Simulation summary

crystal, symmetry, case, method, remark, result
CaHOAt, No. 12, -, LAK, -, hole eff. mass (directional harmonic avg.) 0.707 m₀
Ag₂SiSe₃, No. 14, -, N12, -, hole eff. mass (directional harmonic avg.) 1.159 m₀
CuLaCaTe₃, No. 11, -, TM, doubtful, hole eff. mass (directional harmonic avg.) 0.623 m₀
HfSn₂F₈, No. 12, -, rVV10, -, hole eff. mass (directional harmonic avg.) 1.076 m₀
W3SeO12, R-3, -, DFT-PBEsol, -, hole eff. mass (directional harmonic avg.) 3.784 m₀; excess enthalpy over a mechanical mixture of R3̄c WO₃ and R3̄c SeO₃ 6.469 meV/atom
NaSr2O6At, Fm-3m, -, mTASK, doubtful, hole eff. mass (directional harmonic avg.) 1.518 m₀
InScN₂, No. 51, -, DFT (r2SCAN), doubtful, hole eff. mass (directional harmonic avg.) 0.540 m₀
TlYGeBr₆, No. 149, -, mBEEF, -, hole eff. mass (directional harmonic avg.) 2.232 m₀
MgZrIrIn, F-43m, -, DFT (r2SCAN), -, hole eff. mass (directional harmonic avg.) 0.543 m₀
CoCs₂S₂F, No. 164, -, DFT-PBEsol, doubtful, hole eff. mass (directional harmonic avg.) 2.337 m₀
Sn₂SrBa₃O₈, No. 38, -, PBEsol+D3, doubtful, hole eff. mass (directional harmonic avg.) 1.373 m₀
Cs3BiTe3, R3m, -, TASK, -, hole eff. mass (directional harmonic avg.) 1.609 m₀
GaAlLi₂K₄P₄, No. 23, -, DFT (LDA), doubtful, hole eff. mass (directional harmonic avg.) 0.957 m₀
Ga₃InSe₄, No. 8, -, r²SCAN+D3(BJ), -, hole eff. mass (directional harmonic avg.) 0.297 m₀
PtSn₂S₆, No. 12, -, optB88-vdW, -, hole eff. mass (directional harmonic avg.) 0.645 m₀
VHgO₃, No. 2, "2D slab, 2 ML", r²SCAN+D3(BJ), -, hole eff. mass (directional harmonic avg.) 1.107 m₀
TiSr₂O₃F₂, No. 129, -, DFT (r2SCAN), -, hole eff. mass (directional harmonic avg.) 1.473 m₀
Al₂AgLiSe₄, No. 82, -, DFT-PBEsol, doubtful, hole eff. mass (directional harmonic avg.) 1.447 m₀
Rb₂GeClIBr₂, No. 71, -, PBEsol+D3(BJ), -, hole eff. mass (directional harmonic avg.) 0.084 m₀
magnesium carbodiimide (MgCN₂), No. 122, -, DFT (r2SCAN), doubtful, hole eff. mass (directional harmonic avg.) 4.101 m₀
Ga2Al2S2TeSe3, P1, -, MS1, -, hole eff. mass (directional harmonic avg.) 0.563 m₀
W₃S₄Te₂, No. 8, -, HLE16, -, hole eff. mass (directional harmonic avg.) 1.064 m₀
KTlCl2, Fm-3m, -, DFT (LDA), -, hole eff. mass (directional harmonic avg.) 1.473 m₀
Rb₄CsF₅, No. 12, -, DFT-PBEsol, doubtful, hole eff. mass (directional harmonic avg.) 3.742 m₀
Zn6TeS5, P31m, -, DFT-PBEsol, -, hole eff. mass (directional harmonic avg.) 0.387 m₀; excess enthalpy over a mechanical mixture of P63mc ZnTe and P63mc ZnS 24.82 meV/atom
Ga₆Te₄SeS, No. 8, "2D slab, 2 ML", rVV10, -, hole eff. mass (directional harmonic avg.) 1.801 m₀
Zn₃Sr₂BaO₆, No. 5, -, DFT (r2SCAN), doubtful, hole eff. mass (directional harmonic avg.) 2.431 m₀
Ga₂SeSTe, No. 9, -, WC, -, hole eff. mass (directional harmonic avg.) 0.423 m₀; excess enthalpy over a mechanical mixture of I41md Ga₂Se₂Te and I41md Ga₂S₂Te -0.489 meV/atom
Sn4Se3SC4N4F4, Pm, -, r²SCAN+rVV10, -, hole eff. mass (directional harmonic avg.) 1.039 m₀; excess enthalpy over a mechanical mixture of Pnma SnSCNF and Pnma SnSeCNF -0.008 meV/atom
VSe2H, R3m, -, rVV10, -, hole eff. mass (directional harmonic avg.) 3.112 m₀; G_Hill 27.41 GPa; Young's modulus (Voigt–Reuss–Hill average) 69.82 GPa; elastic stiffness coefficient c11 169.7 GPa; elastic stiffness coefficient c12 54.42 GPa
Zn₂CdMgS₄, No. 121, -, hybrid DFT (HSE06), -, hole eff. mass (directional harmonic avg.) 0.476 m₀
Pb5SSe4, I4/m, -, WC, -, hole eff. mass (directional harmonic avg.) 0.122 m₀